An inhibitor layer of (dimethylamino)dimethyl(3,3,3-trifluoropropyl)silane (bound by SiMe2(C2H4CF3)(NMe2) → SiC7H15NF3* + ½ H2) on bare TiN(100) (1.78 nm² cell) was studied in RPBE//r²SCAN+rVV10 (remark: r2SCAN+rVV10 missed its lab check on layers' densities and losses; this layer may not form), where its saturation coverage (until sites run out or further molecules gain over 0.5 eV less than the first) equals 1.7 molecules per nm².
The reaction HfCl4 → HfCl3* + Cl* at a full inhibitor layer of 1,2-ethanedithiol (bound by ethanedithiol + OH* → C2H5S2* + H2O; 3.3 per nm²), less one molecule per cell, on amorphous HfO2 with 6.7 OH/nm² (1.19 nm² cell) was studied in rev-vdW-DF2//r²SCAN+rVV10 (remark: not checked against measurements; one patch of a glass that a learned potential made; the inhibitors move aside, over an unknown barrier), where its reaction energy (from the separated reactants to the adsorbed products) equals -0.99 eV.
The reaction AlCl3 → AlCl2* + Cl* at a full inhibitor layer of (dimethylamino)trimethylsilane (bound by SiMe3(NMe2) → SiC5H14N* + ½ H2; 2.0 per nm²) on bare (110) face of molybdenum (1.54 nm² cell) was studied in r²SCAN+rVV10 (remark: not checked against measurements; other bonds change too; the inhibitors move aside, over an unknown barrier), where its reaction energy (from the separated reactants to the adsorbed products) equals -3.12 eV.
The reaction MeSO3H → CH3O3S* + H* (by C-H scission; MeSO3H = methanesulfonic acid) on bare (0001) face of ruthenium (1.01 nm² cell) was studied in r²SCAN+rVV10, where its C-H distance at the transition state (a bond that the reaction breaks) equals 1.31 Å and its lower bound on the transition state's imaginary frequency equals 570 cm-1.
Dicarbonyl(cyclopentadienyl)(ethyl)ruthenium adsorbed on bare Co(0001) (0.84 nm² cell) was studied in r²SCAN+rVV10, where its molecular adsorption energy (negative if bound) equals -2.29 eV.
The initial uptake of tricarbonyl(trimethylenemethane)ruthenium with no inhibitor on bare Ru(0001) versus β-Si3N4(0001) with 6.0 Cl and 6.0 NH per nm² (precursor at 10 Pa) was studied in transition-state theory on rev-vdW-DF2//r²SCAN+rVV10 (no better than guessing on published processes) (remark: this method missed its lab check on sticking probabilities; first steps on ideal surfaces, not a film's selectivity; this approach missed its lab check on selectivity; uptake on Ru(0001) may be too high), where its log10 of the uptake rate on Ru(0001) over that on chlorinated Si3N4 (150 °C) equals 22.2, its log10 of the uptake rate on Ru(0001) over that on chlorinated Si3N4 (250 °C) equals 18.6 and its log10 of the uptake rate on Ru(0001) over that on chlorinated Si3N4 (350 °C) equals 16.1.
Within transition-state theory on r²SCAN+rVV10, the reaction Ru(C5H5)(CO)2* + H2 → RuH(C5H5)(CO)2* + H* (with that H on an atom that held the fragment) on amorphous TiO2 with 4.1 OH per nm² after RuCpEt(CO)2 chemisorption by O-H* + RuCpEt(CO)2 → O-Ru(C5H5)(CO)2* + C2H6 (1.46 nm² cell, gas at 10 Pa) (remark: not checked against measurements; a by-product's leaving isn't counted; a product has no bond to the surface, and might desorb; one patch of a glass that a learned potential made; other bonds change too; the product can fall back, so it assumes a further step that takes 1 s) is found to have a log10 of the net rate per site in s⁻¹, ignoring competing reactions (150 °C) of -11.7, a log10 of the net rate per site in s⁻¹, ignoring competing reactions (250 °C) of -8.8, a log10 of the net rate per site in s⁻¹, ignoring competing reactions (350 °C) of -6.9 and a log10 of the net rate per site in s⁻¹, ignoring competing reactions (450 °C) of -6.7.
The reaction Ru(EtCp)2 → C14H17Ru* + H* (by C-H scission, with the H going to the surface's O; Ru(EtCp)2 = bis(ethylcyclopentadienyl)ruthenium) on (110) face of tungsten with a half monolayer of atomic oxygen adsorbed in threefold hollow positions (2×1 periodicity) (1.13 nm² cell) was studied in r²SCAN+rVV10 (remark: not checked against measurements), where its reaction energy (from the separated reactants to the adsorbed products) equals -0.87 eV.